- cubic InP [F-43m], vacancy–Se complex (VP–SeP), charge +1, spin 1/2, about C1 symmetry, nucleus: In with 4 P at 2.55 to 2.57 Å, 8.4 Å from the atom with the most spin: r2SCAN on HSE06 geometries (remark: this charge is never the stable one; the isotropic part lacks core polarization; in a test radical the isotropic part was over 25% off the all-electron value) isotropic ¹¹⁵In hyperfine coupling a 114 MHz, axial ¹¹⁵In hyperfine coupling b (A∥ = a + 2b) 7.14 MHz
- c-In₂O₃, O–Sn complex (Oᵢ–Sn(In)), charge 0, spin 1/2, on the In site with 6 O at a mean 2.19 Å, about C1 symmetry, nucleus: In with 6 O at 2.09 to 2.21 Å, 3.84 Å from the atom with the most spin: r2SCAN on HSE06 geometries (remark: this charge is never the stable one; the isotropic part lacks core polarization) isotropic ¹¹⁵In hyperfine coupling a -48.1 MHz, axial ¹¹⁵In hyperfine coupling b (A∥ = a + 2b) 3.60 MHz